amorphous In-Ga-Zn oxide (In:Ga:Zn = 4:2:3), Zn atom (bonded to 5 O at 1.96 to 2.16 Å), defect-free, quenched sample 4 / LAK on r²SCAN geometries (remark: such values missed their lab check; a learned potential made the glass) / quadrupole coupling C_Q of ⁶⁷Zn: -24.6 MHz
glassy Ga2O3, O atom (bonded to 3 Ga at 1.86 to 1.90 Å), defect-free, melt-quenched sample 4 / LAK on r²SCAN geometries (remark: such values missed their lab check; a learned potential made the glass) / quadrupole coupling C_Q of ¹⁷O: 5.74 MHz
coherent, periodic (110) multilayer of perovskite-phase SrTiO3 and LaAlO3, P2/m phase, 2/2 cation-layer periodicity, no external stress / r²SCAN+rVV10 (remark: not checked against measurements) / effective coordination number of La: 11.2 / largest displacement of La from its ideal site: 0.06 Å / mean bond length of Ti: 1.940 Å / shortest bond of Ti: 1.930 Å / effective coordination number of Ti: 6 / largest displacement of Ti from its ideal site: 0.03 Å
unsupported 8-cation-layer HfO2 (100) slab cleaved from the tetragonal P42/nmc phase, 5 adsorbed H2O per face per 37 Å² surface unit cell, indices based on a 3.6 × 3.6 × 5.2 Å unit cell / PBEsol on r²SCAN+rVV10 geometries (remark: the same calculation in r2SCAN+rVV10 missed its lab check; it may have no barrier to the lower form; rough, as the bare film leaves this phase; only metastable) / energy change from the bare film (per H2O taken up, negative if favorable): -0.989 eV
Ga(NO3)(OH)(H2O)4⁺ (aq), octahedral, singlet, ligand bound by 1 O; ligand, in any protonation state: nitrate / ωB97M-V/SMD//B3LYP-D4 with no outer waters / Wiberg bond order from Ga to the ligand's O: 0.39 / Wiberg bond order from Ga to hydroxide: 0.68 / lowest Wiberg bond order from Ga to water: 0.35 / highest Wiberg bond order from Ga to water: 0.37
gaseous Rh(SiH3), name: (silyl)rhodium / CCSD(T)//ωB97X-D3(BJ) (remark: not checked against measurements; spin-contaminated) / vertical ionization energy: 8.36 eV
C6H6 adsorbed on Ru(10-11), in-plane cell area 1.59 nm² / rev-vdW-DF2 / work function (2.5 per nm²): 3.64 eV / mean Bader charge per adsorbate (2.5 per nm²): -0.57 e
beta-silicon nitride, interstitial C atom (C_i), charge +1, spin 1/2, about C1 symmetry, nucleus: Si with 3 N at 1.71 to 1.74 Å and 1 C at 1.82 Å, 1.82 Å from the atom with the most spin / PBEsol on HSE06 geometries (remark: the isotropic part lacks core polarization) / isotropic ²⁹Si hyperfine coupling a: 31.0 MHz / axial ²⁹Si hyperfine coupling b (A∥ = a + 2b): 1.81 MHz
gas-phase reaction CH3NCHC(CH2)OH → CH3NCHCCH + H2O / ωB97M-V//PBE0-D3(BJ) (remark: not checked against measurements) / reaction enthalpy at 298 K: 158.1 kJ/mol
borophosphosilicate glass with a 3:2:14 molar ratio of boron to phosphorus to silicon (model composition Si28B6P4O75), reaction P=O + HF → P(F)-OH of one molecule with one P=O bond, at one 1.45 Å bond picked as typical, with the attacked P bonded to O at 1.45, O at 1.57, O at 1.57 and O at 1.58 Å, and the double bond's O to P at 1.45 Å, the 1st of 2 such / r²SCAN on r²SCAN+rVV10 geometries (remark: barely checked against measurements; the glass is a bond-switching model; probably about 0.2 eV too low, to judge by coupled cluster on molecules) / transition-state energy (relative to the free gas and the empty glass): 0.43 eV / activation barrier (from the molecule's lowest state beside the bond): 0.99 eV
hydroxylated (101) surface of α-cristobalite SiO2, 4.9 OH nm⁻², all single silanols, reaction O-AlMe(OiPr)* + H2O → O-Al(OH)(OiPr)* + CH4 (co-reactant's ligand exchange; following O-H* + AlMe2(OiPr) → O-AlMe(OiPr)* + CH4; the grafted Al is bonded to one O and one OH of the surface), A = 1.63 nm² per surface cell / transition-state theory on rev-vdW-DF2//r²SCAN+rVV10 (remark: r2SCAN+rVV10 missed its lab check on barriers; a lower path may exist) / log10 of the rate constant of crossing the barrier in s⁻¹ (from the adsorbed state, 300 °C): 3.1 / log10 of the rate constant of crossing the barrier in s⁻¹ (from the adsorbed state, 400 °C): 4.6
oxygen vacancy (V_O) close to the interface between amorphous HfO2 and amorphous InGaZn4O7, 0.2 Å into the amorphous HfO2 from interface 1, total charge +1, reaction: H in the O vacancy → the vacancy + H on a nearby anion / r²SCAN (remark: one path at one site in one model; a lower spin state wasn't relaxed; not checked against measurements) / forward barrier: 2.06 eV
GaCl3 adsorbate on a hydroxylated monoclinic ZrO2(-111) surface with a bridging OH coverage of 4.5 per nm², 0.75 intact molecules per nm² / r²SCAN+rVV10 (remark: not checked against measurements; counts from the monomer, though the vapour can be largely dimers; a bond of the surface opens) / adsorption energy (negative if bound): -2.92 eV
H_i in amorphous InGaZnO4 generated with a cooling rate of 270 K/ps, electron chemical potential at the CBM, ½H2 as the reservoir / HISS (remark: a learned potential made the glass; not checked against measurements; some of its traps are shallow in r2SCAN, and may ionise in a larger cell) / standard deviation over sites of the formation energy (charge -1): 0.48 eV
Sc at the Σ11 (113)[1-10] symmetric tilt grain boundary in fcc Ir, one solute atom per 0.86 nm² / r²SCAN (remark: not checked against measurements) / free-surface segregation energy from a substitutional site in bulk Ir (negative if bound) (solute left where the cleavage finds it): -0.81 eV
aqueous reaction Si(OH)2NH(SiH2NH)3 (ring cluster model of silicon nitride) + HF with Si–N cleavage at Si(OH)2-NH, 3 additional explicit H₂O, etchant at 1 mol L⁻¹, associative reaction path / ωB97M-V/SMD//B3LYP-D4 (remark: this method missed its lab check; the change with temperature is unreliable; ωB97M-V's Si-N barriers are far below those from measured etch rates) / Gibbs energy barrier at 80 °C (largest rise from the reactants or any minimum reached first): 54.7 kJ/mol / log10 of the Eyring rate per bond in s⁻¹ (80 °C, 1 mol/L of etchant): 4.8
0.5 ML O(3-fold hollow)/Mo(110)-(2×1), C atom (bonded to 3 H and C) of intact adsorbed RuCpEt(CO)2, areal coverage of 0.89 per square nanometer / r²SCAN ΔSCF on r²SCAN+rVV10 geometries (remark: its lab check passed, but had no case like this) / core-level C 1s binding energy (from the Fermi level, calibrated to one measured line): 284.26 eV
InF3(01-12) slab, reaction In* + 3 F* + C2H6(g) → In vacancy + InF2(C2H5)(g) + HF(g) at a top In atom (originally bonded to 6 F), surface area of 1.17 nm² per cell / r²SCAN+rVV10 (remark: this method missed its lab check on which materials etch) / overall reaction energy per atom removed: 5.53 eV
amorphous In-Ga-Zn oxide (In:Ga:Zn = 2:1:2), Ga atom (neighbours O at 1.82, 1.87, 1.91 and 1.96 Å; nearest metal Zn at 2.85 Å; 2.78 Å from the defect) at an O vacancy (charge +2; the missing O was bonded to 1 In and 2 Ga; nearest metals Ga at 2.6 Å, In at 2.7 Å, Ga at 2.8 Å, Zn at 3.3 Å and Ga at 3.3 Å) / r²SCAN (remark: not checked against measurements; a learned potential made the glass; without the cell's charged background, about 0.2 eV higher per unit of positive charge; with the core hole its sign may differ) / initial-state Ga 1s binding-energy shift (relative to its element's mean in the defect-free film): 0.75 eV / initial-state Ga 1s binding-energy shift (relative to the same atom without the defect): 0.41 eV
isolated neutral Li–Bi atom pair, spin-polarized (unrestricted), lowest state found / scalar-relativistic r²SCAN / expectation value of S² (1.5 Å apart): 0.00 / expectation value of S² (1.6 Å apart): 2.01 / expectation value of S² (1.8 Å apart): 2.01 / expectation value of S² (2 Å apart): 2.01 / expectation value of S² (2.2 Å apart): 2.01 / expectation value of S² (2.4 Å apart): 2.01
elementary step CH2C(CH)OH* + * → CH2C(CH)O* + H* on Rh(111) / harmonic transition-state theory on RPBE//rev-vdW-DF2 / log10 of the forward rate constant in s⁻¹ (200 °C): 3.9 / log10 of the forward rate constant in s⁻¹ (300 °C): 5.4 / log10 of the forward rate constant in s⁻¹ (400 °C): 6.5 / log10 of the backward rate constant in s⁻¹ (300 °C, per site at unit coverages): 7.1
dissociative attachment process e + ReI2 → I⁻ + ReI in the gas phase / PBE0-D3(BJ)//ωB97X-D3(BJ) (remark: not checked against measurements; a ground state's spin is unsure) / thermochemical threshold energy at 0 K: 0.51 eV
interstitial O in amorphous In-Zn oxide (In:Zn = 1:1), at a site where it rests at charge 0 as a peroxide ion, with O bonded to Zn at 1.99 Å, Zn at 2.16 Å, In at 2.21 Å, and O bonded to Zn at 2.12 Å, Zn at 2.19 Å, In at 2.30 Å / r²SCAN (remark: a learned potential made the glass; not checked against measurements, and a related check on crystals missed; a single hole may be bound too weakly; one site in one model) / effective correlation energy U: -0.18 eV
(100) silicon with a 2×1 dimer reconstruction and every dimer atom singly H-terminated, etch step (*O)2(*SiH)SiH + HCl(g) → (*O)(*SiH)SiHCl + *OH (HCl breaking the Si-O back bond; O inserted in two of its back bonds), simulation cell of 1.18 nm² / RPBE//r²SCAN+rVV10 (remark: r2SCAN+rVV10 missed its lab check on barriers) / activation barrier (from the adsorbed state): 0.74 eV / transition-state energy (relative to the separated reactants): 0.81 eV / reverse barrier: 0.62 eV / overall barrier (largest rise from any state to a later one): 0.81 eV
180° domain wall on the (11-20) plane in wurtzite Zn0.917Mg0.083O, armchair IDB, one randomly generated alloy supercell, N = 240 sites / r²SCAN on r²SCAN+rVV10 geometries (remark: not checked against measurements) / wall energy: 190 mJ/m² / mean barrier for the wall to move one step, held flat: 129 mJ/m²
the gas-phase protolysis NiCp2 + HCl → NiCpCl + CpH / ωB97M-V//ωB97X-D3(BJ) (remark: this method missed its lab check on activation energies; part of the path wasn't followed, so the barrier may be higher) / activation enthalpy at 298 K (from separated reactants, triplet path): 53.9 kJ/mol
gaseous BCl2(OMe), name: dichloro(methoxy)borane / binary-encounter-Bethe (BEB) theory on Hartree-Fock orbitals with an ωB97M-V threshold (remark: not checked against measurements) / peak total electron-impact ionization cross section: 11.4 Å² / electron energy at the peak of the ionization cross section: 78 eV
Rh adatom on Rh-terminated Pnma Rh2Si(100), without reconstruction, thermodynamically most stable termination / PBEsol + transition-state theory with r²SCAN vibrations (remark: the same calculation in r2SCAN missed its lab check on pure metals' adatoms; a lower path may exist) / log10 of the defect's own diffusion coefficient in cm²/s at 300 °C (across [010]): -17.2 / log10 of the surface mass-transport diffusivity δD in cm³/s at 100 °C (across [010], stoichiometric crystal): -41.0 / log10 of the surface mass-transport diffusivity δD in cm³/s at 300 °C (across [010], stoichiometric crystal): -29.8 / log10 of the surface mass-transport diffusivity δD in cm³/s at 400 °C (across [010], stoichiometric crystal): -26.7
Dy2O3 (Ia-3), C on Dy's site, on the 24d site with 6 O neighbours at a mean 2.28 Å / DD-RSH-CAM / distance from the C atom to its nearest neighbour, O (charge +1): 1.26 Å / displacement of the C atom from the lattice site (charge +1): 1.19 Å / distance from the C atom to its nearest neighbour, O (charge -1): 1.29 Å / displacement of the C atom from the lattice site (charge -1): 1.73 Å / distance from the C atom to its nearest neighbour, O (charge -3): 1.47 Å / displacement of the C atom from the lattice site (charge -3): 2.22 Å
gaseous WOBr, name: bromooxotungsten / ωB97M-V//ωB97X-D3(BJ) / W 6s share of the orbital emptied by vertical ionization: 40 % / W 5d share of the orbital emptied by vertical ionization: 36 % / O 2p share of the orbital emptied by vertical ionization: 10 % / Br 4p share of the orbital emptied by vertical ionization: 7 % / share of the orbital emptied by vertical ionization that lies outside the free atoms' occupied shells: 6 % / root-mean-square radius of the orbital emptied by vertical ionization: 1.6 Å
gas-phase dissociation GeH2(iPr)⁺ → GeH(iPr) + H⁺ / ωB97M-V//ωB97X-D3(BJ) (remark: not checked against measurements) / dissociation energy at 0 K: 8.78 eV
4H-silicon carbide, pair made of a substitutional Sc impurity at the Si site and a C interstitial (Sc_Si–C_i), 4H polytype, charge -1, Cs symmetry, local vibrational mode: the highest of 3, mainly a stretch of C-C / r²SCAN / harmonic wavenumber: 1518 cm-1 / harmonic wavenumber (¹³C in place of ¹²C at the defect's C): 1484 cm-1 / harmonic wavenumber (¹³C in place of ¹²C at a C 1.35 Å from the defect's C): 1495 cm-1